an isolated pair of neutral Ge and Ir atoms, lowest electronic state found, relative to the separate atoms
functional: scalar-relativistic r²SCAN
remark: not checked against measurements
E_int at R = 0.35 Å: 8489.5 eV
E_int at R = 0.4 Å: 5791.3 eV
E_int at R = 0.45 Å: 4082.3 eV
E_int at R = 0.5 Å: 2929.0 eV
E_int at R = 0.6 Å: 1530.3 eV
E_int at R = 0.7 Å: 843.5 eV